Task: estimate the HSE06 result for NH4PbI3 (space group #62).
Answer: theoretical band gap 3.13 eV

Q: What does r2SCAN give for SrCuSn3 (space group I4mm)?
A: The theoretical band gap is 0.00 eV.

Task: estimate the HSE06 result for 6H-perovskite Ba3LaRu2O9.
Answer: theoretical band gap 1.49 eV

Task: estimate the HSE06 result for C22H36CoN6O12 (space group #2).
Answer: theoretical band gap 3.95 eV

Q: What does HSE06 give for Cs3NaPt2(CN)8·3H2O (space group #15)?
A: The theoretical band gap is 3.17 eV.

Task: estimate the r2SCAN result for AgCrF7 (space group Pnma).
Answer: theoretical band gap 0.66 eV

Task: estimate the HSE06 result for RbK2(CO3)2 (space group R-3m).
Answer: theoretical band gap 0.00 eV

Task: estimate the r2SCAN result for NbTcSi (space group #189).
Answer: theoretical band gap 0.00 eV

Q: What does HSE06 give for BaMg2Sb2 (space group #139)?
A: The theoretical band gap is 0.87 eV.

Q: What does HSE06 give for Cs4CdCl6 (space group R-3c)?
A: The theoretical band gap is 5.45 eV.

Q: What does r²SCAN+U give for BiMgFeO5 (space group #14)?
A: The theoretical band gap is 1.09 eV.

Task: estimate the r²SCAN+U result for LiAgMnCl6 (space group #163).
Answer: theoretical band gap 0.23 eV